Within PET-OMAD-S (machine-learned potential), YPd2Au8 (C2/m) is found to have a B0 of 155 GPa.
Within LDA, the neutral Se vacancy (VSe) (site 3 of 3) in trigonal Mo₂SSe₃ (P3m1) (24-atom cell, from the pure elements) (remark: doubtful: it includes the strain energy of another functional's geometry) is found to have a defect formation enthalpy ΔHf of 3.23 eV.
Within PBEsol, orthorhombic CaMg₅Ga₂ (Immm) is found to have a heat of formation of -0.19 eV atom⁻¹.
Within PBEsol, tetragonal TaWMoSi₆ (I4mm) is found to have a V/N of 13.7 Å^3/atom.
Within HSE06, Hf3Zr3C2N4 (P3m1) is found to have an electronic density of states near the Fermi level (within about 0.4 eV) of 0.221 states/eV per atom.
Within HSE06, a (001)-oriented monoclinic Ti₂IrGe₂ surface (C2/m) (8.4 Å film) (remark: doubtful: it includes the strain energy of another functional's geometry) is found to have a surface energy γ of 1.44 J m-2.
Within SOGGA, Zr4Sb2AsP (P-3m1) (remark: doubtful: it includes the strain energy of another functional's geometry) is found to have a heat of formation of -1.14 eV atom⁻¹.
Mn9Si2Ge (P-3m1) was studied in HSE06 (remark: doubtful), where its E_mix (ref. Mn₃Ge and Mn₃Si, both Pm3̄m) equals 1.064 meV atom⁻¹.
Al substituting for Sn (AlSn) (10-fold site) in hexagonal Pt₂Sn₃ (P6₃/mmc) (16.7% Al) was studied in r2SCAN, where its electronic density of states near the Fermi level (within about 0.4 eV) equals 0.279 states/eV per atom.
Within r2SCAN, MgCdAgInS4 (Cm) is found to have an average distance from Mg to its 4 nearest neighbors of 2.455 Å and an average distance from Cd to its 4 nearest neighbors of 2.547 Å.
Cl substituting for Te (ClTe) in tetragonal Ga₂Se₂Te (I4₁md) (1 in 8) was studied in HSE06 (remark: doubtful: it includes the strain energy of another functional's geometry), where its ΔE_sub equals 0.56 eV.
A neutral O interstitial in Y10Sn3As3 (P-62m) (32-atom cell) was studied in PBEsol, where its electronic density of states near the Fermi level (within about 0.4 eV) equals 0.690 states/eV per atom.
The (10-10) surface of BaTlSb (P63mc) (12.6 Å film) was studied in HISS+SOC, where its computed Eg (direct) equals 0.626 eV.
trigonal TiPt₃S₈ (P3̄m1) was studied in HSE06+D3(BJ), where its computed widest gap in the density of states around EF equals 0.616 eV and its computed HOMO-LUMO energy gap ΔEHL equals 0.616 eV.
Within r2SCAN+D3(BJ)-ATM, a (110)-oriented tetragonal Ti₄CuGa₅ surface (P4/m) (13.1 Å film) is found to have a workfunction of 3.61 eV.
Within HISS, trigonal TaMoS₂Te₂ (P3m1) is found to have a maximum local spin moment of 0.516 μB.